First-principles data

When K4TeSe in #123 is calculated with WC (remark: doubtful: it includes the strain energy of another functional's geometry), the energy of mixing from K2Te and K2Se in the Fm-3m structure is 7.872 meV/atom.